Compound	Symmetry	System	Theory	Mean density of states in a window of roughly ±0.2 eV centred on E<sub>F</sub> [states/eV per atom]	DOS spin polarization near E<sub>F</sub> [%]	Largest local spin magnetic moment μ<sub>spin</sub> [μ_B]	Directionally averaged bare plasma frequency [eV]	ab-plane unscreened plasma frequency [eV]	Unscreened plasma frequency along c [eV]
tetragonal intermetallic CoNi<sub>2</sub>Fe<sub>2</sub>	I4/mmm	fixed CoNi<sub>2</sub>Al<sub>2</sub> cell	GGA-PBE	0.914	-65.39	2.826	5.803	5.934	5.533